DFT results

r²SCAN predicts that monoclinic CuSr2 [C2/m, no. 12] has a density of states within about 0.2 eV of the Fermi level of 0.749 states/eV per atom. PBEsol predicts that a film, in (001) orientation, of molybdenum (about 8 Å thick, with W for the outermost Mo) has a density of states within about 0.2 eV of the Fermi level of 0.905 states/eV per atom. r²SCAN predicts that rhombohedral Mg4PtSi2 [R-3m, no. 166] has a density of states within about 0.2 eV of the Fermi level of 0.355 states/eV per atom. PBEsol predicts that tetragonal C2HfTa [P4/nmm, no. 129] has a density of states within about 0.2 eV of the Fermi level of 0.267 states/eV per atom. r²SCAN predicts that hexagonal C2Nb4SnZn [P-6m2, no. 187] has a density of states within about 0.2 eV of the Fermi level of 0.491 states/eV per atom. N12 gives the (100) surface of Pt2Pd2Ni5 [C2/m] (5.2 Å film) a density of states within about 0.2 eV of the Fermi level of 1.686 states/eV per atom, a spin polarisation near the Fermi level of -46.75 % and a largest spin moment on one atom of 0.688 μB. HSE06 predicts that orthorhombic selenium [Cmcm, no. 63] has a density of states within about 0.2 eV of the Fermi level of 0.191 states/eV per atom. PBEsol gives the (11-20) surface of CaPtZn2 [R3m] (8.7 Å film) a density of states within about 0.2 eV of the Fermi level of 0.487 states/eV per atom. r²SCAN gives a (100) slab of orthorhombic La2Mg [Cmcm, no. 63] (5.7 Å film) a density of states within about 0.2 eV of the Fermi level of 1.358 states/eV per atom. PBEsol predicts that a (100) slab of tetragonal GeTaV [P4/nmm, no. 129] (8.9 Å film) has a density of states within about 0.2 eV of the Fermi level of 0.795 states/eV per atom. LDA gives the (001) surface of Ta2WMn [Pmma] (8.8 Å film) a density of states within about 0.2 eV of the Fermi level of 0.875 states/eV per atom. mBEEF predicts that a (001) slab of tetragonal vanadium monoxide [P4/nmm, no. 129] (8.9 Å film) has a density of states within about 0.2 eV of the Fermi level of 0.408 states/eV per atom, a spin polarisation near the Fermi level of 30.12 % and a largest spin moment on one atom of 1.575 μB.